{"formula": "zincblende magnesium sulfide", "xc": "PET-OMat-S+D3(BJ) (machine-learned potential)", "relative total energy (P42/mnm phase taken as zero) [meV atom⁻¹]": -31.00}